Simulation summary

Compound & Symmetry & Functional & Formation energy per atom [eV/atom] & experimental value \\
\hline
CaIn$_5$Bi$_2$ & Pbam & r2SCAN+rVV10 & -0.20 & - \\
LaAuSn & P6$_3$mc & r²SCAN & -0.96 & - \\
Se & C2221 & r2SCAN+rVV10 & 0.04 & Se (amorphous, vitreous): formation enthalpy = 5 kJ/mol, or 0.052 eV/atom (298 K) \\
LiNiPa$_2$S$_5$ & Cmc2$_1$ & r²SCAN & -1.58 & - \\
Ni$_3$Cu$_3$Al$_2$ & Pmmm & r²SCAN & -0.34 & - \\
Sr14Al8Bi3 & R-3 & r²SCAN & -0.53 & - \\
La$_4$CoPdI$_2$ & P2/m & r2SCAN+rVV10 & -0.89 & - \\
Ca$_3$Fe$_2$Cu$_2$As$_4$ & P2/c & r²SCAN & -0.78 & - \\